Q: What does r²SCAN+rVV10 give for tetragonal Nb3Te2 (I4/mmm) (biaxially strained by +2% in the (001) plane)?
A: The electronic DOS in a window of about ±0.2 eV centered on the Fermi energy is 0.508 states/eV per atom.

Q: What does optB88-vdW give for Ti2HfSb (P4/mmm)?
A: The electronic DOS in a window of about ±0.2 eV centered on the Fermi energy is 1.229 states/eV per atom and the average Fermi velocity is 2.233 10⁵ m/s.

Task: estimate the optB88-vdW result for Au2Ag2In (C2/m).
Answer: electronic DOS in a window of about ±0.2 eV centered on the Fermi energy 0.281 states/eV per atom

Task: estimate the DFT-PBEsol result for rhombohedral Ti2CAs (R-3m).
Answer: electronic DOS in a window of about ±0.2 eV centered on the Fermi energy 0.773 states/eV per atom, average Fermi velocity 3.026 10⁵ m/s, Voigt–Reuss–Hill shear modulus 46.17 GPa, VRH-averaged elastic modulus E 127.1 GPa, ħω_p (directional average) 4.391 eV and ω_p (basal plane) 4.874 eV